DFT results

PBE0-D3(BJ)//ωB97X-D3(BJ) predicts that the gas-phase conversion of Sn(CH₃)₃F to Sn(CH₃)₂F₂ via protonolysis by HF with release of CH₄ has an enthalpy of reaction at 298 K of -84.9 kJ mol⁻¹.

ωB97M-V//ωB97X-D3(BJ) predicts that the gas-phase abstraction Ta((CH3)3CN)(N(CH3)2)3 + CH3 → Ta((CH3)3CN)(CH3NCH2)(N(CH3)2)2 + CH4 (remark: this method missed its lab check on transition metals' reaction enthalpies) has an enthalpy of reaction at 298 K of -65.7 kJ mol⁻¹, a ΔG_rxn (100 °C, 1 bar) of -69.8 kJ mol⁻¹, a ΔG_rxn (200 °C, 1 bar) of -70.7 kJ mol⁻¹, a ΔG_rxn (300 °C, 1 bar) of -71.6 kJ mol⁻¹ and a ΔG_rxn (400 °C, 1 bar) of -72.4 kJ mol⁻¹.

PBE0-D3(BJ)//ωB97X-D3(BJ) predicts that the oxidative addition reaction [Rh(acac)] + H₂S → [RhH(acac)(SH)] in the gas phase (acac: acetylacetonate) (remark: the same calculation in ωB97M-V missed its lab check on transition metals' reaction enthalpies; a ground state's spin is unsure) has an enthalpy of reaction at 298 K of -152.9 kJ mol⁻¹.

r²SCAN-D4//ωB97X-D3(BJ) gives the gas-phase protolysis Sc(MeCp)3 + HCOOH → Sc(HCOO)(MeCp)2 + MeCpH (MeCpH: 1-methylcyclopentadiene) (remark: the same calculation in ωB97M-V missed its lab check on transition metals' reaction enthalpies) an enthalpy of reaction at 298 K of -141.3 kJ mol⁻¹.

PBE0-D3(BJ)//ωB97X-D3(BJ) predicts that the bimolecular gas-phase exchange TiHI₃ + AlH₃ → TiH₂I₂ + AlH₂I (remark: not checked against measurements) has an enthalpy of reaction at 298 K of 40.9 kJ mol⁻¹.

PW6B95-D3(BJ)//ωB97X-D3(BJ) gives the gas-phase protolysis Pt(CH3)3Cp + CH3C(O)OH → Pt(CH3C(O)O)(CH3)2Cp + CH4 (remark: the same calculation in ωB97M-V missed its lab check on transition metals' reaction enthalpies) an enthalpy of reaction at 298 K of -22.4 kJ mol⁻¹.

r²SCAN-D4//ωB97X-D3(BJ) gives the gas-phase abstraction Rh(EtCp)(cod) + CH3 → Rh(cyclo[C(CH2CH2)CHCHCHCH])(cod) + CH4 (cod: 1,5-cyclooctadiene) (remark: the same calculation in ωB97M-V missed its lab check on transition metals' reaction enthalpies) an enthalpy of reaction at 298 K of -17.4 kJ mol⁻¹.

ωB97M-V//ωB97X-D3(BJ) predicts that the protolytic cleavage of a ligand from HfF₄ by (CH₃)₃CNH₂ yielding Hf((CH₃)₃CNH)F₃ and HF in the gas phase (remark: this method missed its lab check on transition metals' reaction enthalpies) has an enthalpy of reaction at 298 K of 96.3 kJ mol⁻¹, a ΔG_rxn (100 °C, 1 bar) of 103.1 kJ mol⁻¹, a ΔG_rxn (200 °C, 1 bar) of 105.6 kJ mol⁻¹, a ΔG_rxn (300 °C, 1 bar) of 108.0 kJ mol⁻¹ and a ΔG_rxn (400 °C, 1 bar) of 110.5 kJ mol⁻¹.